r²SCAN gives tetragonal Ni3 P1 (space group #86) a mean Ni Bader volume of 10.2 Å³ and a mean P Bader volume of 12.0 Å³.